Computed values

CrS$_{2}$Se$_{2}$W (space group P3m1, #156), N substituting for S ($\mathrm{N_{S}}$) (next to 3 Cr), 1 of 8 replaced
functional: rev-vdW-DF2
theoretical largest energy gap near the Fermi level: 0.208 eV
theoretical highest occupied to lowest unoccupied eigenvalue gap: 0.000 eV

Mg3Zn3Se5O (space group R3), neutral Zn vacancy (site 2 of 3), 24-atom cell
functional: PBEsol
remark: doubtful: the moment doesn't fit the electron count, so bands are partly filled on this k-mesh
theoretical largest energy gap near the Fermi level: 1.515 eV
theoretical highest occupied to lowest unoccupied eigenvalue gap: 0.000 eV